- P-4m2 CdZnTe2(100) [zincblende (110)] on P63/mmc MoTe2(0001), fit 2: r²SCAN+rVV10 with HSE06 band edges valence band step from the substrate to the film -0.0729 eV, conduction band step from the substrate to the film 0.248 eV
- CuAu(101) on a TiO2(110) (brookite structure) substrate: r²SCAN+rVV10 (remark: this method failed a lab check: a work of adhesion's change between two substrates) work of separation 0.680 J/m2, interfacial work of adhesion (bounded above by 2γ of the metal) 0.676 J/m2, θ_c 121 °
- Sc3MgIn2 in C2/m: r2SCAN atomic volume 22.4 Å3/atom
- Ta2Si/SiGe(001) contact: r2SCAN interfacial energy 1.36 J/m2
- Al0.75Ga0.25As0.75Sb0.25/Al0.25Ga0.75As (substrate: AlAs(001)): HSE06 with spin–orbit coupling conduction band step from the first layer to the second layer -0.0282 eV, valence band step from the second layer to the first layer 0.164 eV, calculated energy gap of the first layer 1.46 eV, calculated energy gap of the second layer 1.60 eV
- rhombohedral SbSiTe3 in R-3, No. 148: r2SCAN net spin moment 0.00 Bohr magnetons per atom
- Pnma PtSi(100) on Fm-3m BaF2(110): r²SCAN+rVV10 with HSE06 band edges (remark: this method failed a lab check: a barrier's change between two metals on one substrate) n-SBH 3.27 eV, p-SBH 5.56 eV
- Im-3m Ta(100) on P4/nmm SnO(001): r²SCAN+rVV10 d_min (film–substrate) 2.86 Å, interface dipole -0.659 eV
- Ta2Si(101)/Bi2Te3(0001): r²SCAN+rVV10 (remark: this method failed a lab check: work of separation) work of separation 1.60 J/m2
- CuSe2(101)/tetragonal GeO2(100): r²SCAN+rVV10 (remark: this method failed a lab check: work of separation) work of separation 0.374 J/m2
- CuAlTe2(110) covered by Bi2GeTe4(0001): r²SCAN+rVV10 with HSE06 band edges valence band step from the substrate to the film -0.0813 eV, conduction band step from the substrate to the film -1.85 eV
- Pm-3m NbO(100) on P42/mnm IrO2(100): r²SCAN+rVV10 work of separation 4.85 J/m2, d_min (film–substrate) 1.93 Å, work function of the film minus that of the substrate -3.16 eV
- TiW(111) [bcc (111)]/hexagonal Si3N4(0001): r²SCAN+rVV10 d_min (film–substrate) 1.98 Å, interface dipole -0.630 eV
- LiNbO2(0001) covered by hexagonal BN(0001): r²SCAN+rVV10 with HSE06 band edges valence band step from the substrate to the film -5.08 eV, conduction band step from the substrate to the film -1.92 eV
- CuScS2(11-20)/hexagonal CdS(10-10): r²SCAN+rVV10 work of separation 0.991 J/m2, d_min (film–substrate) 2.51 Å, interface dipole -0.602 eV
- Ag(111) on Li3PO4(110) (lithiophosphate structure): r²SCAN+rVV10 equilibrium interfacial distance d_0 2.52 Å
- BiOBr(001)/CuInSe2(110): r²SCAN+rVV10 work of separation 0.252 J/m2, d_min (film–substrate) 3.23 Å, interface dipole -0.0707 eV
- film of Al3La on a-ZrO2: r2SCAN (remark: a learned potential made the glass) metal work function after separation from the dielectric 2.87 eV, unrelaxed work of separation 2.31 J/m2
- orthorhombic Cu3Sn in Cmcm, No. 63: r2SCAN ΔE_f 0.03 eV atom⁻¹ [experimental value: Cu3Sn (ε): formation enthalpy = -33 kJ/mol (298 K)]
- Au(111) on a La2O3(0001) (A-type sesquioxide structure) substrate: r²SCAN+rVV10 (remark: this method failed a lab check: a work of adhesion's change between two substrates) work of separation 0.770 J/m2, interfacial work of adhesion (bounded above by 2γ of the metal) 0.774 J/m2, θ_c 112 °
- GdTaO4(010)/KCl(110): r²SCAN+rVV10 work of separation 0.399 J/m2, d_min (film–substrate) 2.57 Å, interface dipole 1.40 eV
- InGaAs2(001) [zincblende (100)] covered by SnF4(001): r²SCAN+rVV10 with HSE06 band edges valence band step from the substrate to the film -5.37 eV, conduction band step from the substrate to the film -0.385 eV
- Pnma NiSi(111) on R-3m Ba2PCl(0001): r²SCAN+rVV10 d_min (film–substrate) 2.21 Å, interface dipole 0.513 eV
- Cu(111)/TeO2(100): r²SCAN+rVV10 (remark: this method failed a lab check: work of separation) work of separation 0.606 J/m2
- Pnma Sb2S3(100) on F-43m GaAs(100), fit 2: r²SCAN+rVV10 with HSE06 band edges valence band step from the substrate to the film -1.47 eV, conduction band step from the substrate to the film -0.995 eV
- LiTl(111)/Al5C3N(0001): r²SCAN+rVV10 (remark: this method failed a lab check: work of separation) work of separation 0.724 J/m2
- amorphous Al0.9Sn0.1O1.13N0.28 on GaN: dielectric-dependent PBE0 (remark: a learned potential made the glass) calculated energy gap of the insulator 4.73 eV
- Sn(100)/Sc2C(0001), fit 2: r²SCAN+rVV10 work of separation 3.10 J/m2, d_min (film–substrate) 3.08 Å, work function of the film minus that of the substrate 0.0354 eV
- orthorhombic BaLaSi2 in Cmcm, No. 63: r2SCAN crystallographic density D_x 4.65 g/cm³, E_compound − E_competing phases -19 meV per atom, energy of cohesion 4.51 eV atom⁻¹, N(E_F) 0.20 per eV per atom
- bilayer with WSe2 on top of Mo0.75W0.25S2: r²SCAN+rVV10 with HSE06 band edges (remark: this method failed a lab check: barrier for holes) valence band step from the top layer to the bottom layer -0.905 eV
- SnF4(001) covered by LiF(100): r²SCAN+rVV10 with HSE06 band edges valence band step from the substrate to the film 3.42 eV, conduction band step from the substrate to the film 9.73 eV
- Pt(100)/BaSiO3(001): r²SCAN+rVV10 d_min (film–substrate) 2.10 Å, interface dipole 2.64 eV